First-principles data

With DFT (PBEsol), we obtain for the lead impurity atom on the (111) facet of cubic Cu (Fm-3m) (unreconstructed, with the A step (close-packed, with a square microfacet), on the vicinal (557) surface with terraces 12.4 Å wide, one Pb per 7.6 Å of step, with Pb in place of a top-layer Cu atom at the step's foot) a z − z(unrelaxed step edge) of -0.97 angstrom, a signed horizontal distance from the ideal, unrelaxed step edge (downhill positive) of 1.84 angstrom and a nearest Pb–Cu separation of 2.51 angstrom.
Calculations on Sn on Ge's site next to a vacancy of Si in zinc-blende SiGe (F-43m) (an ordered alloy, charge -1, spin 1/2, about Cs symmetry, nucleus: Ge with 3 Si at 2.40 to 2.46 Å and 1 Sn at 2.94 Å, 3.75 Å from the atom with the most spin) with DD-PBE0 on HSE06 geometries (remark: sensitive to the k-mesh; rough, as it's sensitive to the k-mesh; the isotropic part lacks core polarization) yield a ⁷³Ge isotropic HF parameter a of 20.5 MHz and a ⁷³Ge axial hyperfine parameter b (defined by A∥ = a + 2b) of 1.04 MHz.
Calculations on gaseous ScEt2(OH) (name: diethyl(hydroxo)scandium) with ωB97M-V//ωB97X-D3(BJ) yield a ΔE for cation relaxation from the neutral equilibrium structure of -0.74 eV.
With LAK ΔSCF on r2SCAN geometries, we obtain for an O atom (bonded to 1 Al at 1.84 Å, 2 Zr at 2.12 to 2.29 Å and 1 W at 2.31 Å; bonded to the added Al; 1.4 Å outside the electrode's outer plane that the polarization points towards) at Al on W's site (0.6 Å outside the electrode's outer plane that the polarization points towards) in a stack of orthorhombic Hf$_{0.5}$Zr$_{0.5}$O$_{2}$ sandwiched between W(001) electrodes with 6.0 additional O atoms/nm² (remark: atoms' shifts narrowly missed their lab check; one small model of the interface; the stack has a lower, rebuilt form) a ΔE$_{B}$(O 1s) relative to the same atom in the defect-free system of -0.27 eV.
With PBEsol ΔSCF on r2SCAN+rVV10 geometries, we obtain for a C atom (bonded to H, N and C; one of 2 alike) of intact adsorbed pyridine on Al$_{2}$O$_{3}$ (amorphous, bare surface) (coverage 0.90 per nm²) (remark: one small patch, and a learned potential made the glass; a bond of the surface opens) an E$_{B}$(C 1s) (adsorbate-free surface E$_{vac}$ = 0, calibrated to one experimental line) of 292.68 eV.
With HSE06 hybrid DFT, we obtain for extra O atom at an interstitial site near the amorphous HfO$_{2}$/amorphous InGaZn$_{4}$O$_{7}$ interface (0.5 Å into the amorphous InGaZn4O7 from interface 1, bonded to 1 Ga + 1 In + 2 Zn at charge 0, bonded to 1 Ga + 1 In + 2 Zn at charge -2) (remark: one site in one model; the glass itself may hold the carrier; includes a wider rearrangement of the stack; the defect moves or rebonds away from this site; this method missed its lab check; includes rebonding) a ΔQ between the relaxed geometries of charge states 0 and -2 of 9.3 amu^½ Å.
Calculations on a $\mathrm{Fe_{Mo}}$ center in cubic Mo$_{3}$Si (Pm-3n) (rich limits set by the pure elements or spontaneous vacancies, ignoring other compounds) with r2SCAN meta-GGA (remark: not checked against measurements) yield a dissolution energy of Fe from bulk Fe (Mo-rich) of 1.07 eV and a dissolution energy of Fe from bulk Fe (Si-rich) of 0.63 eV.
Calculations on the reaction 3 Pt(s) + AlH3(N(CH3)3)(g) → Pt3Al(s) + 1/2 N2(g) + 3 CH4(g) with optB88-vdW//rev-vdW-DF2 (remark: this method missed its lab check, putting depositions too far uphill) yield a ΔE$_{elec}$ of reaction of -4.43 eV, a reaction free energy at 200 °C with each gas at 1 bar of -6.04 eV, a reaction free energy at 300 °C with each gas at 1 bar of -6.37 eV and a reaction free energy at 400 °C with each gas at 1 bar of -6.70 eV.